DFT results

DFT (r2SCAN) run on Si(100)-(2×1), with one F on each dimer atom, one impact of a neutral 25 eV Ne atom, incident along the normal, on a line that passes 1.31 Å from Si 2.5 Å below the top and 0.63 Å from Si 3.9 Å below the top, slab at 0 K (remark: not checked against measurements; not converged with the k-mesh; one trajectory, not a mean) finished: ΔE_lasting = E(relaxed slab with Ne) + E(whatever left it, at rest) − E(untouched slab) − E(free Ne) = 7.11 eV